DFT results

| Compound | Space group | Theory | Remark | Formation energy referenced to the P63mc phases of AlN and InN [meV per atom] |
|---|---|---|---|---|
| ordered Al0.75In0.25N | P3m1 | DFT (PBE) | doubtful: the cell and its end members may not have kept one structure | 95.74 |